With DFT (PBEsol), we obtain for C1 In2 O1 Ti4 in P-3m1, trigonal a cell volume per atom of 14.3 Å3/atom. With DFT (PBEsol), we obtain for Al1 Ga2 In1 O6 in R3, rhombohedral (+3.38% [0001]/[11-20] shear strain) an energy difference ΔE with respect to the unstrained lattice of 2.849 meV atom⁻¹ and a τ of 2.614 GPa. With MACE-MPA-0 (machine-learned potential), we obtain for NbTaV2O8 in Pmmm (remark: without LO-TO splitting) a top zone-centre optical mode of 729 cm^-1. With DFT (PBEsol), we obtain for AlBN2 in R3m (at 10 GPa) a lowest zone-centre optic mode frequency (negative when imaginary) of 298.7 cm^-1, a mean electronic dielectric constant ε∞ of 4.833, a directionally averaged long-wavelength refractive index of 2.199 and a birefringence (ne − no) of -0.004.